When Co5 Mo1 Ti1 W1 (Amm2) is calculated with DFT (PBEsol), the net magnetization is 0.1 Bohr magnetons per atom.
When Bi2 Fe1 La6 (P-62m) is calculated with DFT (PBEsol), the net magnetization is 0.1 Bohr magnetons per atom.
When Cd2 Ni1 O3 (P-3m1) (up-up-down-down magnetic structure) is calculated with HSE06 hybrid DFT, the net magnetization is 0.0 Bohr magnetons per atom.
When Cr3 Ni2 (P4/mmm) is calculated with DFT-LDA (remark: doubtful: it relaxed to a cell whose proportions differ from the given one's by over 8%), the net magnetization is 0.1 Bohr magnetons per atom.
We ran DFT (PBEsol) on Ni4 Pt1 Rh5 (P3m1) (-3.6% axial strain along [0001] at fixed cross-section) (remark: doubtful) and found that its net magnetization is 0.1 Bohr magnetons per atom.
We ran rVV10 on MnNb2S4Se2 (P3m1) (spins alternating (0001) planes) and found that its net magnetization is 0.0 Bohr magnetons per atom.
When Fe1 N1 Ti2 (R-3m) is calculated with HSE06 hybrid DFT, the net magnetization is 0.3 Bohr magnetons per atom.
When RbErS2 (R-3m) (at 4 GPa) is calculated with DFT (PBEsol), the net magnetization is 0.8 Bohr magnetons per atom.